Simulation summary

Within r²SCAN+rVV10, the etch step (*O)3Si(OH) + HF(g) + HF(g) → (*O)2SiF(OH) + *OH + HF(g) (HF breaking the Si-O back bond, with a second HF as the proton's relay) on amorphous SiO2 with an OH coverage of 4.1 nm⁻² (reactant-state bonds at one Si centre: r(Si–O) = 1.60/1.63/1.64/1.64 Å, cell area = 1.45 nm²) (remark: not checked against measurements; one patch of a glass that a learned potential made; one site of one small amorphous model; the surface is metastable, as it has a lower form) is found to have a total adsorption energy of both molecules before reaction, negative if bound of -1.07 eV, an overall reaction energy, separated reactants to separated products of -1.09 eV, a ΔE (separated reactants → separated products, best site) of -1.68 eV and an energy of reaction from the isolated reactants to the adsorbed products, without desorption of -1.35 eV.